First-principles data

* bare (100) face of TiN, surface Ti atom (bonded to 5 N, and to Cl of the adsorbate; level with the adsorbate-free surface's top heavy atom; one of 3 alike) beside intact adsorbed InCl3, adsorbed at a surface density of 0.86 × 10¹⁴ per cm²: PBEsol ΔSCF on r2SCAN+rVV10 geometries (remark: its lab check passed, but had no case like this; partly dissociated, with a bond stretched by over 18%; its calibration, in a metal, may not carry over) Ti 2p3/2 core-level binding energy relative to EF (calibrated against one experimental peak) 455.08 eV
* amorphous Ta2O5 with 4.7 OH per nm², Ti atom (in C4H12N2Ti; bonded to 2 N, and to 3 O of the surface) of the adsorbed product of the step O-H* + O-Ti(NMe2)3* → (O)2Ti(NMe2)2* + HNMe2 (earlier: Ti(NMe2)4 binds at O-H and loses NMe2 as HNMe2), coverage 0.79 per nm²: HSE06 ΔSCF on r2SCAN+rVV10 geometries (remark: its lab check passed, but had no case like this; one small patch, and a learned potential made the glass; the surface is metastable, as it has a lower form; its calibration, in a metal, may not carry over; the product may have lower forms; less sure for a transition metal in a compound) Ti 2p3/2 binding energy (referenced to the vacuum level of the adsorbate-free surface, calibrated to one measured line) 460.97 eV
* hydroxylated anatase TiO2(001) surface (4.7 terminal OH/nm²), surface Ti atom (bonded to 6 O; 1.5 Å below the adsorbate-free surface's top heavy atom) beside intact adsorbed SiCl4, adsorbed at a surface density of 0.78 × 10¹⁴ per cm²: PBEsol ΔSCF on r2SCAN+rVV10 geometries (remark: its lab check passed, but had no case like this; the real surface's full reconstruction is left out; its calibration, in a metal, may not carry over; less sure, as electrons probably drifted into a level that the hole pulls down; less sure for a transition metal in a compound) Ti 2p3/2 binding energy (referenced to the vacuum level of the adsorbate-free surface, calibrated to one measured line) 462.90 eV
* clean (001) face of TiSi2 in the C54 structure, surface Ti atom (bonded to 8 Si, and to O and C of the adsorbate; level with the adsorbate-free surface's top heavy atom) beside reacted W(CO)6 (split into C6O5W (on Si and Ti) and O (on Si and Ti)), adsorbed at a surface density of 0.64 × 10¹⁴ per cm²: PBEsol ΔSCF on r2SCAN+rVV10 geometries (remark: its lab check passed, but had no case like this; the thin slab distorts; the surface is metastable, as it has a lower form; its calibration, in a metal, may not carry over; other products may be lower) Ti 2p3/2 core-level binding energy relative to EF (calibrated against one experimental peak) 454.01 eV
* bare Ti(0001), surface Ti atom (bonded to H and 9 Ti, and to 2 O of the adsorbate; 0.1 Å below the adsorbate-free surface's top heavy atom) beside reacted HCOOH (split into CHO2 (on Ti) and H (on Ti)), coverage 0.84 per nm²: RPBE ΔSCF on r2SCAN+rVV10 geometries (remark: its lab check passed, but had no case like this; other products may be lower) Ti 2p3/2 core-level binding energy relative to EF (calibrated against one experimental peak) 453.92 eV, ΔBE(Ti 2p3/2) vs. the substrate peak 0.18 eV